Relaxed structures from a DFT study of these cases:
- W on Zn's site with added H near the interface of amorphous Al2O3 on amorphous InGaZn4O7
- W on Zn's site near the interface of amorphous Al2O3 on amorphous InGaZn4O7

They can include metastable forms and reference structures, such as a clean host or a free molecule. Learned potentials proposed many of the starting structures, and made any amorphous part.

A periodic cell (Al52Ga11HIn11O155WZn43, net moment 1 μB), relaxed in r2SCAN:
274
Lattice="11 0 0 0 11 0 0 0 25.5228" pbc="T T T"
Al 3.627 1.371 0.019
Zn 3.558 4.406 0.045
Zn 0.557 1.355 0.196
O 5.514 3.917 0.162
O 8.559 7.754 0.17
Al 10.681 4.583 0.344
Zn 2.224 7.001 0.425
Zn 5.087 8.652 0.398
Ga 6.644 0.501 0.518
Zn 10.504 7.894 0.462
O 7.003 9.732 0.595
In 7.559 5.812 0.679
O 3.205 8.875 0.793
Zn 8.617 2.317 1.422
O 2.985 5.6 1.439
O 6.003 7.208 1.425
O 3.923 1.892 1.68
O 10.417 1.549 1.802
O 7.733 3.978 2.05
O 6.864 1.381 2.115
O 10.843 4.462 2.132
O 0.885 7.592 2.074
In 7.747 8.443 2.14
In 5.678 3.189 2.269
Zn 4.465 6.506 2.378
O 8.677 6.575 2.534
Zn 1.351 5.67 2.593
Zn 2.36 8.898 2.642
Zn 10.7 10.893 2.781
Ga 3.051 0.959 3.044
O 9.548 9.338 2.985
O 1.669 10.69 2.993
Zn 0.327 2.767 3.162
O 4.871 4.858 3.317
Zn 10.508 7.665 3.508
In 8.943 4.798 3.617
O 3.8 7.902 3.607
O 6.979 9.594 3.672
O 4.433 10.959 3.74
Zn 6.364 0.596 3.818
O 2.147 2.419 3.829
O 5.408 2.462 4.434
Zn 5.223 9.031 4.373
O 1.928 5.46 4.461
Ga 8.681 10.012 4.644
O 10.185 3.346 4.704
In 3.422 3.861 4.683
O 10.308 0.169 4.787
Zn 5.77 5.77 4.787
O 0.979 8.406 4.792
O 9.935 6.363 5.012
Zn 2.621 7.266 5.058
Zn 1.094 10.364 5.129
O 7.691 0.464 5.347
O 7.57 4.994 5.259
O 6.411 7.412 5.484
Zn 4.403 0.71 5.589
Zn 9.424 1.64 5.84
In 0.34 4.847 5.785
Ga 8.174 6.861 5.881
O 8.926 8.697 5.941
O 2.533 0.363 6.044
O 4.686 4.707 6.082
In 6.462 3.284 6.174
O 5.029 9.806 6.178
In 10.842 8.048 6.555
Zn 1.47 1.749 6.705
O 1.883 3.639 6.698
O 3.302 7.725 6.806
Zn 6.648 10.809 6.884
O 5.46 1.495 7.082
Zn 5.348 8.095 7.075
O 8.213 2.489 7.155
Zn 3.003 9.694 7.185
O 0.93 9.589 7.382
O 10.764 1.555 7.529
O 0.57 6.255 7.45
O 8.671 6.76 7.725
Zn 4.671 5.142 7.958
Zn 2.341 6.87 8.212
O 6.218 4.023 8.262
O 5.647 6.795 8.448
Zn 4.196 1.274 8.524
Zn 9.719 2.9 8.481
O 6.841 9.737 8.461
Zn 0.107 10.903 8.502
Ga 1.952 3.854 8.561
Zn 6.97 2.275 8.714
Zn 7.296 5.603 8.764
O 3.899 10.367 8.803
Zn 10.246 5.736 8.889
In 8.366 8.457 8.994
O 2.673 2.262 9.117
O 3.104 5.192 9.113
O 8.794 4.467 9.346
O 0.396 4.064 9.503
O 9.573 10.089 9.611
O 5.674 1.407 9.94
O 2.256 7.779 9.881
Zn 5.707 10.298 10.005
O 8.626 1.978 10.094
O 1.168 0.024 10.187
Zn 5.567 7.444 10.241
O 10.348 7.04 10.359
O 7.542 7.173 10.454
In 2.86 9.668 10.465
Ga 8.541 0.251 10.7
Ga 8.414 3.648 10.991
In 2.089 1.771 11.064
Zn 3.476 5.185 11.077
Ga 1.013 7.239 11.075
O 4.745 8.945 11.156
Zn 10.89 9.973 11.186
Ga 5.401 2.465 11.379
O 6.641 3.824 11.391
O 7.118 10.415 11.397
Zn 0.256 4.415 11.472
O 3.389 0.279 11.714
O 4.918 6.307 11.694
O 3.788 3.323 11.781
Zn 8.932 6.858 11.768
O 9.405 4.882 11.996
O 1.69 5.748 12.037
O 0.475 2.571 12.13
O 9.626 0.011 12.228
O 0.863 8.699 12.152
Zn 6.257 5.284 12.605
Zn 4.775 7.944 12.867
Ga 10.097 1.594 13.007
Zn 7.654 9.552 12.992
O 8.473 2.479 13.081
O 5.411 1.621 13.16
Al 3.947 0.534 13.314
H 4.755 4.824 13.288
O 8.871 8.026 13.472
O 2.958 1.898 13.775
Al 2.089 6.112 13.846
O 3.116 7.565 13.838
Zn 10.82 8.421 13.799
Zn 8.97 4.432 13.875
W 4.317 3.37 14.041
O 7.464 5.663 14.103
O 6.296 8.451 14.103
Zn 1.242 2.768 14.204
O 2.572 4.406 14.23
Ga 7.158 1.823 14.256
O 4.144 10.117 14.337
O 0.02 1.205 14.484
O 0.555 6.744 14.483
O 6.25 3.396 14.645
O 10.612 3.937 14.558
O 7.135 10.871 14.592
O 1.158 9.64 14.753
Al 7.639 7.36 14.9
Al 2.792 8.973 14.877
Al 5.716 9.842 15.275
O 4.614 4.927 15.501
Al 6.423 4.957 15.642
Al 0.247 10.906 15.586
O 4.029 2.68 15.903
O 8.018 1.762 15.955
O 9.61 10.163 15.961
O 6.488 6.662 16.139
Al 8.069 0.027 16.188
Al 3.011 4.251 16.223
O 2.293 6.019 16.243
Al 0.632 6.671 16.236
O 1.492 3.226 16.342
Al 10.831 3.88 16.26
O 8.947 7.418 16.269
O 3.21 8.668 16.533
O 5.328 0.177 16.611
O 7.816 4.418 16.71
O 6.604 9.104 16.669
O 10.549 5.493 16.922
O 0.863 0.476 17.058
O 0.446 8.231 17.094
Al 9.748 8.777 17.077
Al 4.787 1.764 17.163
O 9.975 2.895 17.343
Al 8.104 2.731 17.474
Al 8.818 5.706 17.516
Al 1.57 1.934 17.608
Al 3.413 6.325 17.645
Al 6.373 7.521 17.717
Al 2.031 8.801 17.819
O 7.725 0.011 17.922
O 3.256 1.522 18.046
O 6.154 2.602 18.027
O 3.242 4.565 18.011
Al 6.083 10.304 18.046
O 5.009 6.504 18.36
O 7.712 6.667 18.564
O 2.425 7.301 18.661
O 9.541 9.454 18.705
O 2.271 10.094 18.939
O 1.127 2.921 19.017
O 5.77 8.826 18.982
O 8.753 1.996 19.123
O 9.192 4.679 19.08
Al 10.202 3.153 19.164
Al 8.958 0.212 19.291
O 5.169 0.27 19.373
Al 3.381 0.401 19.384
Al 2.551 4.115 19.612
Al 5.797 3.112 19.684
O 6.476 4.711 20.047
O 1.155 5.337 20.037
Al 5.218 5.94 20.047
Al 8.155 5.676 20.13
Al 10.021 8.562 20.122
O 4.006 3.047 20.161
O 0.741 8.453 20.23
O 10.694 0.314 20.297
Al 1.986 7.02 20.364
O 9.317 7.053 20.461
Al 1.201 10.186 20.501
O 3.6 5.564 20.612
Al 5.004 8.654 20.575
O 7.806 10.796 20.608
O 2.465 0.453 20.885
Al 6.182 0.372 20.952
O 10.501 3.106 20.986
O 3.297 8.346 21.006
O 6.038 2.118 21.142
O 5.866 7.184 21.146
Al 0.547 4.457 21.423
Al 10.755 1.497 21.699
O 9.567 9.224 21.703
O 5.31 9.991 21.651
Al 4.408 2.613 21.876
O 2.157 3.83 21.99
O 8.371 5.58 22.014
O 1.836 6.645 22.148
Al 9.039 7.313 22.204
Al 8.444 10.502 22.277
O 0.959 10.114 22.433
Al 3.294 5.339 22.495
O 9.252 1.159 22.559
Al 2.366 0.358 22.668
O 4.035 1.146 22.784
O 4.734 4.098 22.811
Al 2.988 8.073 22.777
O 1.087 1.675 22.938
O 6.841 0.347 22.973
O 10.776 4.869 22.972
O 7.638 7.981 22.99
O 4.232 6.83 23.136
Al 5.991 7.236 23.073
Al 8.947 4.614 23.34
O 10.444 7.509 23.296
O 7.548 3.407 23.394
Al 10.623 9.325 23.421
Al 5.076 10.551 23.401
O 3.283 9.842 23.496
Al 7.898 1.694 23.558
Al 0.829 6.369 23.683
Al 1.66 3.3 23.754
O 8.967 9.97 23.943
Al 6.046 4.249 24.012
O 2.291 5.099 24.074
O 5.761 8.874 24.101
O 6.558 5.907 24.195
O 1.956 7.864 24.244
Al 7.702 8.893 24.575
O 3.056 2.758 24.71
Al 2.123 9.574 25.019
O 5.051 0.409 25.093
O 0.421 3.185 25.096
O 9.073 4.738 25.123
O 0.304 9.528 25.128
O 7.997 1.491 25.276
O 2.175 0.354 25.393
O 0.348 6.148 25.436

A periodic cell (Al52Ga11HIn11O155WZn43, charge +1, net moment 2 μB), relaxed in r2SCAN:
274
Lattice="11 0 0 0 11 0 0 0 25.5228" pbc="T T T"
Al 3.636 1.366 0.039
Zn 3.583 4.412 0.04
Zn 0.571 1.351 0.174
O 5.539 3.927 0.162
O 8.563 7.748 0.163
Al 10.698 4.586 0.347
Zn 2.251 6.976 0.379
Zn 10.518 7.901 0.431
Zn 5.102 8.642 0.377
Ga 6.657 0.503 0.513
O 7.012 9.732 0.581
In 7.564 5.816 0.664
O 3.222 8.854 0.781
Zn 8.623 2.327 1.403
O 2.995 5.604 1.439
O 6.016 7.207 1.43
O 3.939 1.897 1.701
O 10.431 1.572 1.796
O 6.875 1.38 2.112
O 7.761 3.995 2.053
O 10.86 4.467 2.14
O 0.888 7.602 2.086
In 7.752 8.45 2.121
In 5.709 3.207 2.255
Zn 4.463 6.53 2.374
Zn 1.361 5.692 2.584
O 8.707 6.602 2.564
Zn 2.377 8.892 2.603
Zn 10.684 10.898 2.72
Ga 3.057 0.965 3.044
O 9.551 9.352 2.953
O 1.671 10.685 2.987
Zn 0.333 2.772 3.164
O 4.87 4.879 3.299
Zn 10.489 7.665 3.499
In 8.955 4.81 3.627
O 3.797 7.917 3.62
O 6.972 9.617 3.638
Zn 6.319 0.645 3.841
O 4.403 10.982 3.816
O 2.144 2.393 3.877
O 5.475 2.52 4.375
Zn 5.273 8.991 4.385
O 1.944 5.454 4.458
In 3.45 3.852 4.645
Ga 8.665 10.031 4.598
O 10.202 3.359 4.719
O 10.3 0.185 4.75
Zn 5.771 5.746 4.779
O 0.945 8.4 4.837
O 9.952 6.348 5.036
Zn 1.081 10.35 4.995
Zn 2.607 7.28 5.057
O 7.684 0.468 5.336
O 7.579 5.008 5.27
O 6.378 7.396 5.477
Zn 4.3 0.52 5.695
Zn 9.406 1.619 5.836
In 0.366 4.847 5.776
Ga 8.15 6.877 5.868
O 8.911 8.693 5.859
O 2.413 0.217 6.135
O 4.666 4.696 6.08
In 6.441 3.265 6.16
O 5.101 9.754 6.194
In 10.78 8 6.571
Zn 1.438 1.719 6.682
O 1.845 3.598 6.705
O 3.239 7.703 6.835
Zn 6.665 10.812 6.887
O 5.383 1.476 7.037
O 8.189 2.468 7.139
Zn 5.261 8.056 7.074
Zn 2.799 9.601 7.345
O 10.737 1.513 7.529
O 0.55 6.2 7.465
O 8.697 6.851 7.711
O 0.828 9.377 7.655
Zn 4.664 5.123 7.967
O 6.228 4.031 8.235
Zn 2.294 6.833 8.262
O 5.636 6.795 8.45
Zn 4.17 1.202 8.524
Zn 9.713 2.887 8.464
O 6.891 9.869 8.533
Zn 0.083 10.892 8.536
Ga 1.951 3.813 8.566
Zn 6.954 2.277 8.701
Zn 7.303 5.637 8.725
O 3.845 10.302 8.845
Zn 10.274 5.76 8.973
In 8.33 8.486 9.03
O 2.667 2.224 9.119
O 3.106 5.141 9.123
O 8.796 4.493 9.261
O 0.39 4.027 9.491
O 9.541 10.097 9.649
O 5.644 1.429 9.907
O 2.333 7.66 9.969
Zn 5.665 10.293 10.044
O 8.605 2.012 10.062
O 1.174 0.002 10.207
Zn 5.566 7.401 10.272
O 7.552 7.146 10.429
O 10.374 7.064 10.435
In 2.831 9.597 10.561
Ga 8.498 0.291 10.684
Ga 8.406 3.699 10.921
In 2.096 1.717 11.063
Zn 3.442 5.221 11.117
Ga 1.038 7.218 11.171
O 4.759 8.911 11.191
Zn 10.851 9.968 11.193
Ga 5.408 2.475 11.352
O 6.645 3.826 11.401
O 7.05 10.552 11.434
Zn 0.334 4.383 11.467
O 3.47 0.28 11.703
O 4.936 6.263 11.726
O 3.793 3.302 11.814
Zn 8.889 6.837 11.84
O 9.492 4.822 11.892
O 1.701 5.712 12.112
O 1.01 8.797 12.108
O 9.613 0.078 12.19
O 0.523 2.551 12.155
Zn 6.259 5.249 12.691
Zn 4.808 7.895 12.907
Ga 10.077 1.633 13.014
Zn 7.673 9.665 12.983
O 8.466 2.54 13.133
O 5.431 1.673 13.205
Al 3.989 0.489 13.323
O 8.957 8.235 13.338
H 4.659 4.875 13.371
O 7.745 5.895 13.709
Zn 10.865 8.559 13.742
O 2.973 1.823 13.816
Zn 9.072 4.519 13.803
O 3.112 7.525 13.851
W 4.281 3.332 13.994
Al 2.034 6.106 14.033
O 6.355 8.47 14.084
Zn 1.249 2.73 14.211
Ga 7.126 1.968 14.285
O 2.635 4.364 14.256
O 0.409 6.795 14.336
O 4.172 10.079 14.361
O 0.023 1.197 14.468
O 10.653 3.943 14.562
O 7.142 10.928 14.595
O 6.181 3.653 14.66
Al 7.797 7.39 14.771
O 1.234 9.661 14.799
Al 2.838 8.915 14.908
Al 5.777 9.836 15.255
Al 0.292 10.934 15.597
O 4.137 2.831 15.894
O 7.941 1.842 15.96
Al 6.21 4.97 15.995
O 4.463 5.325 15.992
O 9.168 7.594 16.01
O 9.642 10.279 15.971
Al 8.098 0.107 16.15
O 2.01 5.983 16.056
O 6.743 6.637 16.063
Al 0.31 6.739 16.102
O 1.474 3.177 16.333
Al 10.816 3.861 16.273
Al 2.918 4.291 16.251
O 3.263 8.418 16.538
O 5.316 0.182 16.593
O 6.596 9.091 16.671
O 7.645 4.347 16.907
O 10.393 5.469 16.889
Al 9.781 8.865 17.047
O 0.843 0.494 17.09
O 0.451 8.242 17.091
Al 4.781 1.767 17.152
O 9.907 2.92 17.366
Al 3.524 6.396 17.355
Al 1.561 1.932 17.633
Al 8.037 2.662 17.56
Al 8.778 5.504 17.657
Al 6.457 7.529 17.686
Al 2.046 8.669 17.834
O 7.733 0.052 17.881
O 3.254 1.522 18.012
O 3.126 4.636 17.984
Al 6.099 10.304 18.03
O 6.115 2.564 18.071
O 5.084 6.515 18.296
O 7.797 6.678 18.537
O 2.506 7.183 18.608
O 9.515 9.446 18.7
O 2.31 10.04 18.866
O 1.098 2.92 19.015
O 5.843 8.828 18.99
O 8.748 1.966 19.167
Al 10.195 3.11 19.205
O 9.179 4.629 19.201
Al 8.962 0.182 19.294
Al 3.389 0.359 19.328
O 5.168 0.25 19.354
Al 2.527 4.161 19.565
Al 5.757 3.135 19.704
O 6.459 4.734 20.034
Al 5.196 5.971 19.991
O 3.974 3.084 20.141
O 1.139 5.316 20.058
O 0.762 8.418 20.145
Al 10.034 8.531 20.098
Al 8.136 5.681 20.197
O 10.707 0.289 20.275
Al 2.045 6.968 20.317
Al 1.218 10.15 20.443
O 9.316 7.039 20.482
O 3.594 5.587 20.605
Al 5.03 8.663 20.56
O 7.793 10.782 20.599
O 2.47 0.428 20.826
Al 6.172 0.38 20.939
O 10.524 3.064 21.018
O 3.312 8.351 20.975
O 5.997 2.122 21.139
O 5.875 7.179 21.128
Al 0.562 4.422 21.44
O 5.307 9.998 21.648
Al 10.774 1.448 21.705
O 9.585 9.215 21.683
Al 4.354 2.631 21.864
O 2.178 3.81 22.023
O 8.361 5.588 22.053
O 1.847 6.65 22.133
Al 9.049 7.321 22.216
Al 8.438 10.479 22.263
O 0.978 10.085 22.384
O 9.262 1.129 22.55
Al 3.305 5.351 22.494
Al 2.381 0.334 22.613
Al 2.983 8.081 22.747
O 4.018 1.15 22.764
O 4.736 4.103 22.811
O 6.844 0.347 22.971
O 1.107 1.636 22.951
O 10.786 4.869 22.976
O 7.636 7.996 22.974
O 4.235 6.846 23.125
Al 5.993 7.239 23.056
Al 8.966 4.604 23.35
O 10.45 7.511 23.305
O 7.567 3.4 23.395
Al 10.638 9.327 23.397
Al 5.081 10.562 23.394
Al 7.914 1.682 23.549
O 3.281 9.854 23.491
Al 0.838 6.371 23.668
Al 1.682 3.287 23.766
O 8.978 9.958 23.93
Al 6.059 4.249 23.996
O 2.307 5.108 24.084
O 5.765 8.88 24.092
O 6.555 5.913 24.193
O 1.959 7.874 24.229
Al 7.706 8.894 24.563
O 3.068 2.754 24.733
Al 2.138 9.578 25.015
O 5.061 0.419 25.09
O 0.429 3.184 25.094
O 9.085 4.734 25.134
O 0.316 9.545 25.11
O 8.018 1.484 25.271
O 0.361 6.153 25.435
O 2.193 0.339 25.474

A periodic cell (Al52Ga11HIn11O155WZn43, charge +1), relaxed in r2SCAN:
274
Lattice="11 0 0 0 11 0 0 0 25.5228" pbc="T T T"
Al 3.632 1.368 0.037
Zn 3.58 4.415 0.038
Zn 0.568 1.355 0.174
O 5.536 3.931 0.159
O 8.56 7.75 0.158
Al 10.694 4.588 0.344
Zn 2.246 6.981 0.379
Zn 10.514 7.904 0.431
Zn 5.099 8.644 0.374
Ga 6.653 0.505 0.511
O 7.008 9.734 0.577
In 7.56 5.817 0.662
O 3.219 8.858 0.777
Zn 8.62 2.328 1.401
O 2.992 5.608 1.435
O 6.013 7.209 1.426
O 3.937 1.898 1.698
O 10.429 1.575 1.794
O 6.871 1.383 2.109
O 7.758 3.996 2.05
O 10.857 4.47 2.136
O 0.886 7.605 2.082
In 7.749 8.452 2.118
In 5.706 3.209 2.254
Zn 4.46 6.533 2.373
Zn 1.359 5.694 2.582
O 8.703 6.603 2.557
Zn 2.376 8.896 2.602
Zn 10.684 10.901 2.718
O 9.55 9.354 2.948
Ga 3.057 0.969 3.045
O 1.671 10.69 2.983
Zn 0.331 2.775 3.163
O 4.866 4.88 3.296
Zn 10.489 7.669 3.496
In 8.953 4.813 3.623
O 3.797 7.922 3.617
O 6.972 9.622 3.634
Zn 6.319 0.65 3.84
O 4.403 10.986 3.817
O 2.143 2.398 3.875
O 5.474 2.523 4.375
Zn 5.272 8.998 4.382
O 1.942 5.46 4.455
In 3.446 3.856 4.649
Ga 8.665 10.035 4.593
O 10.301 0.188 4.745
O 10.2 3.363 4.716
Zn 5.771 5.748 4.774
O 0.945 8.406 4.832
O 9.95 6.353 5.03
Zn 1.082 10.355 4.994
Zn 2.605 7.285 5.054
O 7.686 0.474 5.332
O 7.579 5.011 5.266
O 6.377 7.399 5.469
Zn 4.304 0.525 5.697
Zn 9.406 1.624 5.833
In 0.363 4.852 5.774
Ga 8.149 6.882 5.863
O 8.91 8.698 5.855
O 2.416 0.222 6.131
O 4.667 4.701 6.079
In 6.441 3.27 6.16
O 5.109 9.76 6.195
In 10.78 8.007 6.566
Zn 1.441 1.725 6.679
O 1.848 3.605 6.7
O 3.238 7.712 6.832
Zn 6.671 10.819 6.887
O 5.388 1.482 7.04
O 8.187 2.47 7.14
Zn 5.257 8.055 7.063
Zn 2.801 9.61 7.346
O 10.738 1.519 7.521
O 0.551 6.208 7.46
O 0.83 9.383 7.65
O 8.692 6.856 7.707
Zn 4.663 5.13 7.967
O 6.227 4.038 8.236
Zn 2.292 6.844 8.261
O 5.638 6.804 8.447
Zn 4.172 1.214 8.525
Zn 9.713 2.893 8.458
O 6.904 9.897 8.544
Zn 0.079 10.896 8.528
Ga 1.952 3.823 8.562
Zn 6.951 2.284 8.705
Zn 7.302 5.644 8.719
O 3.848 10.313 8.847
Zn 10.276 5.767 8.967
In 8.328 8.492 9.024
O 2.674 2.238 9.121
O 3.104 5.152 9.121
O 8.798 4.502 9.254
O 0.388 4.031 9.486
O 9.542 10.101 9.646
O 5.638 1.443 9.918
O 2.334 7.671 9.969
Zn 5.666 10.306 10.047
O 8.607 2.018 10.06
O 1.171 0.005 10.199
Zn 5.564 7.412 10.269
O 10.374 7.072 10.429
O 7.55 7.159 10.432
In 2.833 9.609 10.562
Ga 8.496 0.293 10.678
Ga 8.413 3.709 10.911
In 2.081 1.724 11.053
Zn 3.439 5.23 11.113
Ga 1.038 7.224 11.167
O 4.759 8.923 11.191
Zn 10.85 9.967 11.184
Ga 5.422 2.482 11.369
O 6.656 3.834 11.406
O 7.046 10.571 11.442
Zn 0.335 4.387 11.462
O 3.451 0.293 11.718
O 4.932 6.272 11.725
O 3.831 3.335 11.848
Zn 8.895 6.845 11.833
O 9.492 4.831 11.893
O 1.7 5.718 12.117
O 1.004 8.799 12.11
O 9.609 0.07 12.189
O 0.507 2.552 12.154
Zn 6.258 5.265 12.681
Zn 4.804 7.905 12.903
Ga 10.069 1.625 13.012
Zn 7.674 9.666 12.978
O 8.464 2.538 13.142
O 5.428 1.677 13.223
Al 3.978 0.505 13.335
O 8.952 8.23 13.346
H 4.641 4.922 13.414
O 7.736 5.888 13.726
Zn 10.864 8.561 13.741
O 2.976 1.858 13.821
Zn 9.069 4.514 13.8
O 3.113 7.531 13.853
W 4.287 3.361 14.004
Al 2.034 6.113 14.027
O 6.35 8.475 14.081
Zn 1.236 2.737 14.195
O 2.629 4.364 14.249
Ga 7.124 1.952 14.282
O 0.413 6.803 14.346
O 4.165 10.089 14.368
O 0.017 1.2 14.469
O 6.179 3.659 14.634
O 10.655 3.954 14.563
O 7.144 10.926 14.595
Al 7.791 7.393 14.772
O 1.232 9.665 14.8
Al 2.835 8.921 14.909
Al 5.775 9.839 15.253
Al 0.286 10.935 15.598
O 4.138 2.815 15.888
O 7.928 1.841 15.962
Al 6.22 4.977 15.977
O 4.466 5.293 15.963
O 9.151 7.581 16.028
O 9.637 10.274 15.969
O 2.022 5.981 16.058
O 6.721 6.649 16.058
Al 0.324 6.736 16.11
Al 8.093 0.104 16.154
O 1.475 3.174 16.329
Al 10.817 3.861 16.272
Al 2.918 4.28 16.254
O 3.258 8.414 16.537
O 5.316 0.18 16.595
O 6.6 9.097 16.669
O 7.654 4.357 16.887
O 10.405 5.468 16.895
Al 9.774 8.861 17.047
O 0.836 0.493 17.093
O 0.447 8.243 17.091
Al 4.781 1.763 17.156
Al 3.512 6.399 17.349
O 9.907 2.918 17.36
Al 1.557 1.93 17.632
Al 8.038 2.671 17.556
Al 8.78 5.521 17.645
Al 6.448 7.533 17.681
Al 2.042 8.673 17.836
O 7.73 0.053 17.885
O 3.251 1.523 18.011
O 3.13 4.637 17.981
Al 6.097 10.305 18.031
O 6.114 2.573 18.066
O 5.075 6.511 18.28
O 7.786 6.681 18.533
O 2.499 7.184 18.606
O 9.514 9.449 18.698
O 2.31 10.043 18.866
O 1.096 2.925 19.01
O 5.828 8.828 18.983
O 8.745 1.971 19.164
Al 10.192 3.115 19.2
O 9.172 4.633 19.188
Al 8.96 0.187 19.293
Al 3.388 0.362 19.33
O 5.167 0.256 19.352
Al 2.525 4.164 19.564
Al 5.755 3.138 19.701
O 6.455 4.738 20.027
Al 5.191 5.974 19.98
O 3.971 3.085 20.138
O 1.135 5.318 20.054
O 0.76 8.422 20.142
Al 10.031 8.534 20.095
Al 8.131 5.683 20.189
O 10.704 0.293 20.272
Al 2.04 6.97 20.316
Al 1.215 10.153 20.443
O 9.312 7.042 20.475
O 3.59 5.589 20.599
Al 5.023 8.666 20.558
O 7.79 10.785 20.596
O 2.466 0.431 20.826
Al 6.17 0.384 20.941
O 10.52 3.068 21.013
O 3.307 8.353 20.973
O 5.995 2.127 21.137
O 5.87 7.181 21.119
Al 0.559 4.425 21.437
O 5.303 10.001 21.644
Al 10.771 1.453 21.702
O 9.583 9.217 21.679
Al 4.351 2.634 21.862
O 2.176 3.813 22.019
O 8.359 5.589 22.046
O 1.843 6.651 22.13
Al 9.045 7.322 22.21
Al 8.436 10.482 22.26
O 0.974 10.088 22.382
O 9.258 1.132 22.547
Al 3.302 5.353 22.491
Al 2.377 0.338 22.613
Al 2.979 8.083 22.745
O 4.015 1.152 22.761
O 4.733 4.106 22.807
O 1.104 1.641 22.946
O 6.84 0.35 22.965
O 10.782 4.871 22.973
O 7.633 7.998 22.967
O 4.232 6.848 23.12
Al 5.99 7.241 23.05
Al 8.961 4.607 23.346
O 10.447 7.513 23.3
O 7.563 3.402 23.391
Al 10.634 9.328 23.395
Al 5.077 10.563 23.391
Al 7.91 1.685 23.546
O 3.278 9.856 23.488
Al 0.835 6.373 23.665
Al 1.679 3.29 23.763
O 8.974 9.96 23.926
Al 6.056 4.252 23.993
O 2.304 5.11 24.08
O 5.762 8.881 24.087
O 6.553 5.916 24.188
O 1.956 7.875 24.226
Al 7.703 8.895 24.559
O 3.066 2.757 24.73
Al 2.134 9.581 25.011
O 5.057 0.421 25.086
O 0.427 3.187 25.091
O 9.082 4.737 25.13
O 0.312 9.546 25.107
O 8.014 1.486 25.268
O 0.357 6.155 25.432
O 2.189 0.342 25.465
